a mean-field microkinetic model on RPBE//rev-vdW-DF2 (worse than guessing on published processes) predicts that thermal ALD of TiSi2 on Si-terminated C54-TiSi2(111) from TiF4, then SiH3N(CH3)2 (doses: 10 Pa for 2 s then 100 Pa for 10 s, with 5 s purges) (remark: this model missed its lab check; some by-products' volatility is assumed; saturation is unsure, as dense layers rebuild the surface; no growth of TiSi2, with solid SiC favoured; that may be false, as this functional puts deposition too far uphill) has a net areal density of Si atoms added per cycle at 100 °C of 0.00 atoms/nm² and a net areal density of Ti atoms added per cycle at 100 °C of 0.00 atoms/nm².